{"formula": "Sr2NiSiO5", "sg": "#123", "xc": "r2SCAN, at 300 K with vibrations", "V(300 K) from r2SCAN with phonon contributions [Å³/atom]": 11.30}
{"formula": "Li2GaMoO4", "sg": "#9", "xc": "r2SCAN+U", "density [g/cc]": 5.29, "energy above the convex hull of competing phases [meV/atom]": 51}
{"formula": "LiSr2Nb3O10", "sg": "#119", "xc": "r2SCAN", "mean atomic volume [Å³/atom]": 13.4}
{"formula": "Zr9Os8Cl2", "sg": "P-4m2", "xc": "PBE", "mean atomic volume [Å³/atom]": 19.3}
{"formula": "UCoSi2", "sg": "#63", "case": "spin-restricted", "xc": "r2SCAN", "mean atomic volume [Å³/atom]": 15.4}
{"formula": "perovskite BaZrS3", "sg": "Pnma", "xc": "r2SCAN+rVV10", "ΔE_rxn for S(s) loss [eV per S atom]": 2.05, "mass fraction released as S in the first step [%]": 6.6}
{"formula": "Cr2V3I12", "sg": "#12", "xc": "r2SCAN+rVV10", "mean atomic volume [Å³/atom]": 33.0}
{"formula": "KNiI4", "sg": "#2", "xc": "PBE", "total magnetic moment per atom [μB per atom]": 0.01}
{"formula": "LiZnNiF6", "sg": "Cmmm", "xc": "r2SCAN+U", "total magnetic moment per atom [μB per atom]": 0.00}
{"formula": "Co5O8H2", "sg": "#10", "xc": "r2SCAN+U", "total magnetic moment per atom [μB per atom]": 0.00}
{"formula": "La2ScNbO7", "sg": "Imma", "xc": "r2SCAN", "heat of formation [eV/atom]": -3.59}
{"formula": "Sr2BiScO6", "sg": "#14", "xc": "r2SCANh", "calculated band gap [eV]": 3.63}
{"formula": "MnNiPtCu", "sg": "Pmmm", "xc": "PBE", "density [g/cc]": 11.84, "energy above the convex hull of competing phases [meV/atom]": 39, "cohesive energy of the solid [eV/atom]": 4.63, "D(EF) [per eV per atom]": 0.50}
{"formula": "Re2Ni3Ir4", "sg": "#123", "xc": "r2SCAN", "total magnetic moment per atom [μB per atom]": 0.11}
{"formula": "alpha-MnO(OH)", "xc": "r2SCAN+U", "density [g/cc]": 4.12, "energy above the convex hull of competing phases [meV/atom]": -20, "measured": "density 4.2 g/cm³ (groutite, given as specific gravity)"}
{"formula": "Bi2HgTe4", "sg": "#164", "xc": "r2SCAN+rVV10", "density [g/cc]": 7.85, "energy above the convex hull of competing phases [meV/atom]": 30, "cohesive energy of the solid [eV/atom]": 2.47}
{"formula": "RbVBr3", "sg": "#20", "xc": "r2SCAN+rVV10", "total magnetic moment per atom [μB per atom]": 0.00}
{"formula": "KSnSbI6", "sg": "P312", "xc": "r2SCAN+rVV10", "density [g/cc]": 4.33, "energy above the convex hull of competing phases [meV/atom]": 36, "cohesive energy of the solid [eV/atom]": 2.45}
{"formula": "NaSrP", "sg": "#189", "xc": "r2SCAN", "heat of formation [eV/atom]": -0.99}
{"formula": "PbGe2O6", "sg": "#162", "xc": "HSEsol", "total magnetic moment per atom [μB per atom]": 0.00}
{"formula": "LaPdAl", "sg": "#62", "xc": "r2SCAN", "calculated band gap [eV]": 0.00}
{"formula": "MgMnNiGa", "sg": "F-43m", "xc": "r2SCAN", "maximum local magnetic moment [Bohr magnetons]": 3.69, "magnetization [T]": 0.84, "magnitude of the spin polarisation P at the Fermi energy [%]": 33, "energy gain of the FM state over the most stable alternative spin configuration [meV per magnetic atom]": 130.1}
{"formula": "Na6BiAs", "sg": "#187", "xc": "HSE06", "heat of formation [eV/atom]": -0.45}
{"formula": "Y2Te3", "sg": "#137", "xc": "r2SCAN", "density [g/cc]": 5.87, "energy above the convex hull of competing phases [meV/atom]": 65, "cohesive energy of the solid [eV/atom]": 4.64}
{"formula": "SrGa2S4", "sg": "#82", "xc": "r2SCAN+rVV10", "mean atomic volume [Å³/atom]": 23.9}
{"formula": "Nb2OsIrSn2", "sg": "#160", "case": "(0001) face", "xc": "r2SCAN", "surface energy [J/m2]": 1.80}
{"formula": "KNiO3", "sg": "#194", "xc": "r2SCAN+U", "remark": "the magnetic order is undecided", "total magnetic moment per atom [μB per atom]": 0.20}
{"formula": "Ra2BiPaO6", "sg": "#12", "xc": "HSE06", "calculated minimum direct band gap [eV]": 4.02}
{"formula": "CaEuO2", "sg": "#166", "xc": "PBE", "maximum local magnetic moment [Bohr magnetons]": 6.56, "magnetization [T]": 0.00, "magnitude of the spin polarisation P at the Fermi energy [%]": 0.0, "energy gain of the FM state over the most stable alternative spin configuration [meV per magnetic atom]": -1}
{"formula": "NaLaO2", "sg": "#59", "xc": "HSE06", "calculated band gap [eV]": 5.06}
{"formula": "CsNaNi2H6", "sg": "#194", "xc": "r2SCAN", "heat of formation [eV/atom]": -0.08}
{"formula": "ordered NiSn0.5Ge0.5", "sg": "#59", "xc": "r2SCAN", "bulk modulus B [GPa]": 138}